{"formula": "Ruddlesden-Popper Ba2SnO4", "case": "stress-free, space group I4/mmm, the ideal Ruddlesden-Popper cell's axes a ≤ b, single domain at 0 K and fixed strain", "xc": "DFT-PBEsol", "remark": "not checked against measurements", "large-signal permittivity along b over ±1 MV/cm": 22.8, "b-axis polarization induced by an electric field of 1 MV/cm [μC/cm2]": 1.93, "ESD at 1 MV/cm along b [J/cm³]": 0.95}
{"formula": "adsorbed N atom on Mo(111)", "xc": "RPBE//rev-vdW-DF2", "remark": "the same calculation in rev-vdW-DF2 missed its lab check", "formation energy relative to NH3(g) and H2(g) [eV]": -0.27}
{"formula": "CH3N(CH)CHCHNCH3 adsorbed on Co/Si-terminated CoSi(100)", "xc": "rev-vdW-DF2", "remark": "this method missed its lab check", "energy of formation from CH4(g), NH3(g) and H2(g) [eV]": 4.82}
{"formula": "Cu grain boundary diffusion along the Σ9 (221)[1-10] symmetric tilt boundary in fcc Au", "xc": "DFT-PBEsol", "remark": "the same calculation in r2SCAN missed its lab check", "ΔE for moving the solute from its most stable bulk Au site to the segregation site (negative = downhill) [eV]": -0.01}